compound; symmetry; system; functional; remark; formation enthalpy [eV per atom]
WRe2S4Se2; #187; -; DFT-LDA; doubtful: it includes the strain energy of another functional's geometry; -0.48
HfRuNi4; #216; -; DFT (PBEsol); -; -0.27
PdCo2Sn4; R-3m; -; r2SCAN meta-GGA; -; -0.07
Ba5Bi2OSe; #123; -; DFT (PBEsol); -; -1.55
HfZr3TiO10; #160; -; DFT (PBEsol); -; -3.41
Ca3AsBrCl2; #123; -; PET-MAD-S 1.6+D3(BJ) (machine-learned potential); -; -2.31
Hf4BO3; #221; -; r2SCAN meta-GGA; -; -2.04
HfMnRhCo; F-43m; -; revTPSS; -; -0.43
Mo7Rh6; #166; -; MACE-MPA-0 (machine-learned potential); -; 0.05
Pd2Au5AgHg; #2; 0% unlike-species pairs, P-1 ordering; r2SCAN meta-GGA; -; -0.08
C8H8BrNO2; P21; -; HSE06+D3(BJ); doubtful: it includes the strain energy of another functional's geometry; -0.26
C2N2Se; #64; -; r²SCAN+D4; -; 0.67
Co5Ni2; #12; -; SevenNet-0 (machine-learned potential); -; 0.02
Si7Ge2Sn5; #160; -; revTPSS; doubtful: it includes the strain energy of another functional's geometry; 0.14
SnIn4Te7; #164; -; r²SCAN+rVV10; -; -0.35
NbPt3S3Se5; P3m1; -; r²SCAN+D3(BJ); -; -0.58